| Formula | Symmetry | Method | Result |
|---|---|---|---|
| rhombohedral Ba$_3$Au$_2$ intermetallic | R$\bar{3}$m | r²SCAN+rVV10 | number of electrons in occupied 5p states per Ba atom 6.0; normalized first moment of the occupied Ba 5p projected density of states about E$_F$ -14.43 eV; number of electrons in occupied 5d states per Au atom 9.8; normalized first moment of the occupied Au 5d projected density of states about E$_F$ -4.85 eV |
| tetragonal lanthanum nickel gallium antimonide LaNi$_2$GaSb | P4/nmm | r2SCAN | number of electrons in occupied 5d states per La atom 2.3; normalized first moment of the occupied La 5d projected density of states about E$_F$ -2.51 eV; number of electrons in occupied 4f states per La atom 0.2; normalized first moment of the occupied La 4f projected density of states about E$_F$ -1.74 eV; number of electrons in occupied 3d states per Ni atom 8.9; normalized first moment of the occupied Ni 3d projected density of states about E$_F$ -1.69 eV |
| rhombohedral BaPd$_2$AgIn$_4$ intermetallic | R$\bar{3}$m | r2SCAN | number of electrons in occupied 5p states per Ba atom 5.9; normalized first moment of the occupied Ba 5p projected density of states about E$_F$ -14.03 eV; number of electrons in occupied 4d states per Pd atom 9.4; normalized first moment of the occupied Pd 4d projected density of states about E$_F$ -3.07 eV; number of electrons in occupied 4d states per Ag atom 9.7; normalized first moment of the occupied Ag 4d projected density of states about E$_F$ -5.58 eV |
| tetragonal ScTi$_2$In$_4$ intermetallic | I4/mmm | r2SCAN | number of electrons in occupied 5p states per In atom 2.4; normalized first moment of the occupied In 5p projected density of states about E$_F$ -2.97 eV |
| orthorhombic Nb$_{12}$Rh$_3$Ir intermetallic | Pmmm | r2SCAN | number of electrons in occupied 4d states per Nb atom 4.2; normalized first moment of the occupied Nb 4d projected density of states about E$_F$ -2.33 eV; number of electrons in occupied 4d states per Rh atom 8.1; normalized first moment of the occupied Rh 4d projected density of states about E$_F$ -3.26 eV; number of electrons in occupied 5d states per Ir atom 7.8; normalized first moment of the occupied Ir 5d projected density of states about E$_F$ -3.60 eV |
| monoclinic NiCoP$_2$O$_7$ | C2 | r²SCAN+U | number of electrons in occupied 3d states per Ni atom 8.2; barycentre of the filled part of the Ni 3d band referenced to the valence band edge E$_v$ -2.59 eV; number of electrons in occupied 3d states per Co atom 7.1; barycentre of the filled part of the Co 3d band referenced to the valence band edge E$_v$ -2.34 eV; number of electrons in occupied 3p states per P atom 1.1; barycentre of the filled part of the P 3p band referenced to the valence band edge E$_v$ -6.16 eV |
| tetragonal TaVMo$_2$ intermetallic | P4/mmm | r2SCAN | number of electrons in occupied 5d states per Ta atom 3.9; normalized first moment of the occupied Ta 5d projected density of states about E$_F$ -2.18 eV; number of electrons in occupied 3d states per V atom 3.8; normalized first moment of the occupied V 3d projected density of states about E$_F$ -1.49 eV; number of electrons in occupied 4d states per Mo atom 5.3; normalized first moment of the occupied Mo 4d projected density of states about E$_F$ -2.05 eV |
| monoclinic CaGa$_2$TeO$_6$ | C2/c | r2SCAN | number of electrons in occupied 4s states per Ga atom 0.5; barycentre of the filled part of the Ga 4s band referenced to the valence band edge E$_v$ -5.74 eV; number of electrons in occupied 4p states per Ga atom 0.8; barycentre of the filled part of the Ga 4p band referenced to the valence band edge E$_v$ -3.54 eV; number of electrons in occupied 5s states per Te atom 1.4; barycentre of the filled part of the Te 5s band referenced to the valence band edge E$_v$ -8.31 eV |
| YRh5Si2 | Immm | r2SCAN | number of electrons in occupied 4d states per Y atom 1.9; normalized first moment of the occupied Y 4d projected density of states about E$_F$ -2.53 eV; number of electrons in occupied 4d states per Rh atom 8.4; normalized first moment of the occupied Rh 4d projected density of states about E$_F$ -2.68 eV; number of electrons in occupied 3p states per Si atom 2.6; normalized first moment of the occupied Si 3p projected density of states about E$_F$ -4.27 eV |
| monoclinic UTeO$_6$ | P2$_1$/c | r2SCAN | number of electrons in occupied 5p states per Te atom 1.1; barycentre of the filled part of the Te 5p band referenced to the valence band edge E$_v$ -5.31 eV; number of electrons in occupied 2p states per O atom 4.7; barycentre of the filled part of the O 2p band referenced to the valence band edge E$_v$ -2.19 eV |
| rhombohedral scandium vanadium molybdenum oxide Sc$_2$VMoO$_6$ | R3 | r²SCAN+U | number of electrons in occupied 2p states per O atom 5.0; barycentre of the filled part of the O 2p band referenced to the valence band edge E$_v$ -4.02 eV |
| tetragonal CaY$_2$In$_9$ intermetallic | P4/mmm | r2SCAN | number of electrons in occupied 4d states per Y atom 2.3; normalized first moment of the occupied Y 4d projected density of states about E$_F$ -2.21 eV; number of electrons in occupied 5s states per In atom 1.2; normalized first moment of the occupied In 5s projected density of states about E$_F$ -5.39 eV; number of electrons in occupied 5p states per In atom 2.0; normalized first moment of the occupied In 5p projected density of states about E$_F$ -3.01 eV |
| monoclinic Zr$_2$TiNi$_3$PdAs$_4$ | Pm | r2SCAN | number of electrons in occupied 4d states per Zr atom 3.1; normalized first moment of the occupied Zr 4d projected density of states about E$_F$ -3.07 eV; number of electrons in occupied 3d states per Ti atom 3.0; normalized first moment of the occupied Ti 3d projected density of states about E$_F$ -2.31 eV; number of electrons in occupied 3d states per Ni atom 8.9; normalized first moment of the occupied Ni 3d projected density of states about E$_F$ -2.25 eV |
| trigonal LaGeI | P$\bar{3}$m1 | r²SCAN+rVV10 | number of electrons in occupied 5d states per La atom 2.1; number of electrons in occupied 4f states per La atom 0.2; normalized first moment of the occupied La 4f projected density of states about E$_F$ -2.08 eV; number of electrons in occupied 4s states per Ge atom 1.3; normalized first moment of the occupied Ge 4s projected density of states about E$_F$ -8.76 eV; number of electrons in occupied 4p states per Ge atom 2.7 |
| KFeNpN3 | P-1 | r2SCAN | number of electrons in occupied 3p states per K atom 6.0; barycentre of the filled part of the K 3p band referenced to the valence band edge E$_v$ -14.60 eV; number of electrons in occupied 3d states per Fe atom 6.3; barycentre of the filled part of the Fe 3d band referenced to the valence band edge E$_v$ -3.23 eV; number of electrons in occupied 6d states per Np atom 1.8; barycentre of the filled part of the Np 6d band referenced to the valence band edge E$_v$ -3.58 eV |
| orthorhombic Y$_2$HfNiCu$_2$Al$_3$ | Amm2 | r2SCAN | number of electrons in occupied 3d states per Cu atom 9.6; normalized first moment of the occupied Cu 3d projected density of states about E$_F$ -3.49 eV; number of electrons in occupied 3p states per Al atom 2.5; normalized first moment of the occupied Al 3p projected density of states about E$_F$ -2.67 eV |
| tetragonal calcium nickel rhodium germanide Ca$_2$NiRhGe$_2$ | P$\bar{4}$m2 | r2SCAN | number of electrons in occupied 3d states per Ni atom 8.9; normalized first moment of the occupied Ni 3d projected density of states about E$_F$ -2.21 eV; number of electrons in occupied 4d states per Rh atom 8.5; normalized first moment of the occupied Rh 4d projected density of states about E$_F$ -2.99 eV; number of electrons in occupied 4s states per Ge atom 1.6; normalized first moment of the occupied Ge 4s projected density of states about E$_F$ -9.05 eV |
| orthorhombic Ba$_2$PtSn$_3$ intermetallic | Fmmm | r2SCAN | number of electrons in occupied 5p states per Ba atom 6.0; normalized first moment of the occupied Ba 5p projected density of states about E$_F$ -13.76 eV; number of electrons in occupied 5d states per Pt atom 9.3; normalized first moment of the occupied Pt 5d projected density of states about E$_F$ -2.75 eV; number of electrons in occupied 5s states per Sn atom 1.5; normalized first moment of the occupied Sn 5s projected density of states about E$_F$ -7.30 eV |
| orthorhombic niobium tungsten sulfide NbW$_3$S$_8$ | Pmm2 | r²SCAN+rVV10 | number of electrons in occupied 4d states per Nb atom 4.1; number of electrons in occupied 5d states per W atom 4.9; number of electrons in occupied 3p states per S atom 4.3; normalized first moment of the occupied S 3p projected density of states about E$_F$ -3.57 eV |
| MgZrPd2Ag2In2 | P-4m2 | r2SCAN | number of electrons in occupied 5s states per In atom 1.3; normalized first moment of the occupied In 5s projected density of states about E$_F$ -6.29 eV; number of electrons in occupied 5p states per In atom 2.8; normalized first moment of the occupied In 5p projected density of states about E$_F$ -2.92 eV |
| monoclinic cesium bismuth copper chloride CsBiCuCl$_5$ | C2/c | r²SCAN+rVV10 | number of electrons in occupied 5p states per Cs atom 6.0; barycentre of the filled part of the Cs 5p band referenced to the valence band edge E$_v$ -7.95 eV; number of electrons in occupied 6s states per Bi atom 2.0; barycentre of the filled part of the Bi 6s band referenced to the valence band edge E$_v$ -10.70 eV; number of electrons in occupied 6p states per Bi atom 1.8; number of electrons in occupied 3d states per Cu atom 9.8 |
| tetragonal La$_2$Rh$_2$Zn intermetallic | P4/mbm | r2SCAN | number of electrons in occupied 5d states per La atom 2.3; normalized first moment of the occupied La 5d projected density of states about E$_F$ -2.34 eV; number of electrons in occupied 4f states per La atom 0.2; normalized first moment of the occupied La 4f projected density of states about E$_F$ -1.83 eV; number of electrons in occupied 4d states per Rh atom 8.4; normalized first moment of the occupied Rh 4d projected density of states about E$_F$ -2.24 eV |
| trigonal FrGa(SO$_4$)$_2$ | P$\bar{3}$ | r2SCAN | number of electrons in occupied 2p states per O atom 4.9; barycentre of the filled part of the O 2p band referenced to the valence band edge E$_v$ -2.73 eV |
| monoclinic Ni$_3$Zn intermetallic | C2/m | r2SCAN | number of electrons in occupied 3d states per Ni atom 8.9; normalized first moment of the occupied Ni 3d projected density of states about E$_F$ -2.00 eV; number of electrons in occupied 3d states per Zn atom 10; normalized first moment of the occupied Zn 3d projected density of states about E$_F$ -7.51 eV |
| CH5ClNO3PZn | P21/c | r²SCAN+rVV10 | number of electrons in occupied 2p states per N atom 3.8; barycentre of the filled part of the N 2p band referenced to the valence band edge E$_v$ -7.01 eV; number of electrons in occupied 1s states per H atom 0.5; barycentre of the filled part of the H 1s band referenced to the valence band edge E$_v$ -5.76 eV; number of electrons in occupied 3d states per Zn atom 9.9; barycentre of the filled part of the Zn 3d band referenced to the valence band edge E$_v$ -3.86 eV |
| La6Zn5Sb | Cmmm | r2SCAN | number of electrons in occupied 5d states per La atom 2.6; normalized first moment of the occupied La 5d projected density of states about E$_F$ -1.59 eV; number of electrons in occupied 4f states per La atom 0.2; normalized first moment of the occupied La 4f projected density of states about E$_F$ -1.04 eV; number of electrons in occupied 3d states per Zn atom 9.9; normalized first moment of the occupied Zn 3d projected density of states about E$_F$ -7.11 eV |
| La2MgPd4P3 | P-4m2 | r2SCAN | number of electrons in occupied 3p states per P atom 3.8; normalized first moment of the occupied P 3p projected density of states about E$_F$ -3.77 eV |
| YSnBi2 | P4/mmm | r²SCAN+rVV10 | number of electrons in occupied 4d states per Y atom 2.2; normalized first moment of the occupied Y 4d projected density of states about E$_F$ -2.27 eV; number of electrons in occupied 5s states per Sn atom 1.7; normalized first moment of the occupied Sn 5s projected density of states about E$_F$ -6.99 eV; number of electrons in occupied 5p states per Sn atom 2.2; normalized first moment of the occupied Sn 5p projected density of states about E$_F$ -2.98 eV |
| C6H18Cl2N6Pt | P21/c | r²SCAN+rVV10 | number of electrons in occupied 1s states per H atom 0.6; barycentre of the filled part of the H 1s band referenced to the valence band edge E$_v$ -6.50 eV; number of electrons in occupied 3p states per Cl atom 5.5; barycentre of the filled part of the Cl 3p band referenced to the valence band edge E$_v$ -2.85 eV |
| K2MnGeTe4 | I-42m | r²SCAN+rVV10 | number of electrons in occupied 3p states per K atom 6.0; barycentre of the filled part of the K 3p band referenced to the valence band edge E$_v$ -13.91 eV; number of electrons in occupied 3d states per Mn atom 5.4; barycentre of the filled part of the Mn 3d band referenced to the valence band edge E$_v$ -2.85 eV; number of electrons in occupied 4s states per Ge atom 1.4; barycentre of the filled part of the Ge 4s band referenced to the valence band edge E$_v$ -8.92 eV |
| monoclinic cerium actinium uranium nitride Ce$_2$Ac$_3$UN$_6$ | C2/m | r2SCAN | number of electrons in occupied 5f states per Ac atom 0.3; normalized first moment of the occupied Ac 5f projected density of states about E$_F$ -2.66 eV; number of electrons in occupied 6d states per U atom 1.8; normalized first moment of the occupied U 6d projected density of states about E$_F$ -3.52 eV; number of electrons in occupied 5f states per U atom 2.6; normalized first moment of the occupied U 5f projected density of states about E$_F$ -1.77 eV |
| monoclinic RbPH$_2$ | C2/c | r2SCAN | number of electrons in occupied 4p states per Rb atom 6.0; barycentre of the filled part of the Rb 4p band referenced to the valence band edge E$_v$ -11.22 eV; number of electrons in occupied 3p states per P atom 4.0; barycentre of the filled part of the P 3p band referenced to the valence band edge E$_v$ -2.23 eV; number of electrons in occupied 1s states per H atom 1.0; barycentre of the filled part of the H 1s band referenced to the valence band edge E$_v$ -6.71 eV |